Computed values

surface-bound TiHCl3 on aluminum-terminated Al3Ti(110)
functional: r²SCAN+rVV10//rev-vdW-DF2
remark: the same calculation in rev-vdW-DF2 missed its lab check
formation energy w.r.t. Ti(s) + HCl(g) + H2(g): -6.21 eV